At the binary-encounter-Bethe (BEB) theory on Hartree-Fock orbitals with an ωB97M-V threshold level, gaseous GaCl2(OCH2CF3) (name: dichloro(2,2,2-trifluoroethoxo)gallium) (remark: this method missed its lab check) shows a total electron-impact ionization cross section at the peak of 15.3 Å².

At the binary-encounter-Bethe (BEB) theory on G0W0 levels//ωB97X-D3(BJ) level, gaseous PdCpF (name: (cyclopentadienyl)fluoropalladium) (remark: not checked against measurements; a ground state's spin is unsure) shows a total electron-impact ionization cross section at the peak of 18.6 Å² and an electron impact energy at maximum σ_ion of 82 eV.

At the binary-encounter-Bethe (BEB) theory on Hartree-Fock orbitals with an ωB97M-V threshold level, gaseous AlCl(OH) (name: chloro(hydroxo)aluminium) (remark: this method missed its lab check) shows a total electron-impact ionization cross section at the peak of 7.74 Å².

According to binary-encounter-Bethe (BEB) theory on Hartree-Fock orbitals with an ωB97M-V threshold, gaseous PH2(vinyl) (name: vinylphosphine) (remark: this method missed its lab check) has a total electron-impact ionization cross section at the peak of 9.15 Å².